Calculated properties

[RPBE//rev-vdW-DF2] the reaction CHCHC(C(C)(CH))CHCHC* → CHCHCCHCHC* + CHCC* on Ru(10-11) (remark: not checked against measurements): reaction energy with each species adsorbed separately = -0.73 eV